Computed values

| Formula | Space group | Functional | Energy of formation [eV/atom] |
|---|---|---|---|
| TaWMo₃ | Cm | PBEsol | -0.1 |